| Crystal | Space group | Method | V/N [Å³ per atom] |
|---|---|---|---|
| TaW₂ | #69 | DFT (PBE) | 16.7 |